Simulation summary

F substituting for Se in AgYSe2 (space group P2_12_12_1) (Wyckoff position 4a (0.23, 0.99, 0.53)) was studied in r2SCAN with HSE06 band edges, where its emission width at 300 K (electron capture at charge 0) equals 0.35 eV.

Interstitial Co in zinc-blende InAs (space group F-43m) (in the growth that favours it most) was studied in r2SCAN+rVV10 with HSE06 band edges (remark: further charges may be stable), where its formation energy with Fermi level in mid gap equals 1.52 eV.